{"formula": "amorphous indium silicon oxide (In0.76Si0.24O1.62)", "xc": "r2SCAN+rVV10", "remark": "a learned potential made the glass", "minimum thermal conductivity at 300 K (Cahill-Pohl model) [W/mK]": 0.90, "Cahill-Pohl lower limit to the thermal conductivity at high T [W/mK]": 1.0, "longitudinal sound speed cL [km s⁻¹]": 5.02, "transverse speed of sound [km s⁻¹]": 2.49}
{"formula": "amorphous zinc magnesium zirconium oxide (Mg/(Zn+Mg+Zr) = 0.15, Zr/(Zn+Mg+Zr) = 0.11)", "xc": "r2SCAN+rVV10", "remark": "a learned potential made the glass", "minimum thermal conductivity at 300 K (Cahill-Pohl model) [W/mK]": 1.0, "Cahill-Pohl lower limit to the thermal conductivity at high T [W/mK]": 1.1, "longitudinal sound speed cL [km s⁻¹]": 5.50, "transverse speed of sound [km s⁻¹]": 2.68}
{"formula": "amorphous In40Sn23Zn23W14 oxide", "xc": "r2SCAN+rVV10", "remark": "a learned potential made the glass", "minimum thermal conductivity at 300 K (Cahill-Pohl model) [W/mK]": 0.83, "Cahill-Pohl lower limit to the thermal conductivity at high T [W/mK]": 0.91, "longitudinal sound speed cL [km s⁻¹]": 4.57, "transverse speed of sound [km s⁻¹]": 2.29}
{"formula": "amorphous ZrAlON (24.6 at.% Zr, 15.7 at.% Al, 33.4 at.% O and 26.3 at.% N)", "xc": "r2SCAN+rVV10", "remark": "a learned potential made the glass", "minimum thermal conductivity at 300 K (Cahill-Pohl model) [W/mK]": 1.2, "Cahill-Pohl lower limit to the thermal conductivity at high T [W/mK]": 1.4, "longitudinal sound speed cL [km s⁻¹]": 6.59, "transverse speed of sound [km s⁻¹]": 3.40}
{"formula": "amorphous hafnium silicon aluminum oxide (Si/(Hf+Si+Al) = 0.33, Al/(Hf+Si+Al) = 0.13)", "xc": "r2SCAN+rVV10", "remark": "a learned potential made the glass", "minimum thermal conductivity at 300 K (Cahill-Pohl model) [W/mK]": 0.89, "Cahill-Pohl lower limit to the thermal conductivity at high T [W/mK]": 0.98, "longitudinal sound speed cL [km s⁻¹]": 4.71, "transverse speed of sound [km s⁻¹]": 2.59}
{"formula": "amorphous La61Al39 oxynitride with 49% N", "xc": "r2SCAN+rVV10", "remark": "a learned potential made the glass", "minimum thermal conductivity at 300 K (Cahill-Pohl model) [W/mK]": 0.81, "Cahill-Pohl lower limit to the thermal conductivity at high T [W/mK]": 0.89, "longitudinal sound speed cL [km s⁻¹]": 5.05, "transverse speed of sound [km s⁻¹]": 2.53}
{"formula": "amorphous Ge28S43Te22Se7", "xc": "r2SCAN+rVV10", "remark": "a learned potential made the glass; its conductivities tend to be high", "minimum thermal conductivity at 300 K (Cahill-Pohl model) [W/mK]": 0.29, "Cahill-Pohl lower limit to the thermal conductivity at high T [W/mK]": 0.29, "longitudinal sound speed cL [km s⁻¹]": 2.40, "transverse speed of sound [km s⁻¹]": 1.33}
{"formula": "amorphous Te-Ge-Se (20 at.% Ge and 6 at.% Se, balance Te)", "xc": "r2SCAN+rVV10", "remark": "a learned potential made the glass; its conductivities tend to be high", "minimum thermal conductivity at 300 K (Cahill-Pohl model) [W/mK]": 0.22, "Cahill-Pohl lower limit to the thermal conductivity at high T [W/mK]": 0.23, "longitudinal sound speed cL [km s⁻¹]": 2.12, "transverse speed of sound [km s⁻¹]": 1.14}
{"formula": "amorphous silicon boron phosphorus zinc oxide (B/(Si+B+P+Zn) = 0.24, P/(Si+B+P+Zn) = 0.17, Zn/(Si+B+P+Zn) = 0.07)", "xc": "r2SCAN+rVV10", "remark": "a learned potential made the glass", "minimum thermal conductivity at 300 K (Cahill-Pohl model) [W/mK]": 0.92, "Cahill-Pohl lower limit to the thermal conductivity at high T [W/mK]": 1.0, "longitudinal sound speed cL [km s⁻¹]": 4.93, "transverse speed of sound [km s⁻¹]": 2.90}
{"formula": "amorphous Si72Zn28 oxide", "xc": "r2SCAN+rVV10", "remark": "a learned potential made the glass", "minimum thermal conductivity at 300 K (Cahill-Pohl model) [W/mK]": 0.95, "Cahill-Pohl lower limit to the thermal conductivity at high T [W/mK]": 1.1, "longitudinal sound speed cL [km s⁻¹]": 5.17, "transverse speed of sound [km s⁻¹]": 3.06}
{"formula": "amorphous Si68P20K12 oxide", "xc": "r2SCAN+rVV10", "remark": "a learned potential made the glass", "minimum thermal conductivity at 300 K (Cahill-Pohl model) [W/mK]": 0.88, "Cahill-Pohl lower limit to the thermal conductivity at high T [W/mK]": 0.97, "longitudinal sound speed cL [km s⁻¹]": 4.72, "transverse speed of sound [km s⁻¹]": 2.91}
{"formula": "amorphous BaTiO3", "xc": "r2SCAN+rVV10", "remark": "a learned potential made the glass", "minimum thermal conductivity at 300 K (Cahill-Pohl model) [W/mK]": 0.67, "Cahill-Pohl lower limit to the thermal conductivity at high T [W/mK]": 0.72, "longitudinal sound speed cL [km s⁻¹]": 4.25, "transverse speed of sound [km s⁻¹]": 2.10}
{"formula": "amorphous silicon lanthanum hafnium oxide (La/(Si+La+Hf) = 0.3, Hf/(Si+La+Hf) = 0.2)", "xc": "r2SCAN+rVV10", "remark": "a learned potential made the glass", "minimum thermal conductivity at 300 K (Cahill-Pohl model) [W/mK]": 0.87, "Cahill-Pohl lower limit to the thermal conductivity at high T [W/mK]": 0.95, "longitudinal sound speed cL [km s⁻¹]": 4.75, "transverse speed of sound [km s⁻¹]": 2.60}
{"formula": "amorphous AlHfON (27.5 at.% Al, 12.4 at.% Hf, 48.1 at.% O and 12 at.% N)", "xc": "r2SCAN+rVV10", "remark": "a learned potential made the glass", "minimum thermal conductivity at 300 K (Cahill-Pohl model) [W/mK]": 1.2, "Cahill-Pohl lower limit to the thermal conductivity at high T [W/mK]": 1.4, "longitudinal sound speed cL [km s⁻¹]": 6.05, "transverse speed of sound [km s⁻¹]": 3.30}
{"formula": "amorphous S-Si (24 at.% Si, balance S)", "xc": "r2SCAN+rVV10", "remark": "a learned potential made the glass; its conductivities tend to be high", "minimum thermal conductivity at 300 K (Cahill-Pohl model) [W/mK]": 0.34, "Cahill-Pohl lower limit to the thermal conductivity at high T [W/mK]": 0.35, "longitudinal sound speed cL [km s⁻¹]": 2.71, "transverse speed of sound [km s⁻¹]": 1.49}
{"formula": "amorphous As16In8Te76", "xc": "r2SCAN+rVV10", "remark": "a learned potential made the glass; its conductivities tend to be high", "minimum thermal conductivity at 300 K (Cahill-Pohl model) [W/mK]": 0.23, "Cahill-Pohl lower limit to the thermal conductivity at high T [W/mK]": 0.23, "longitudinal sound speed cL [km s⁻¹]": 2.16, "transverse speed of sound [km s⁻¹]": 1.16}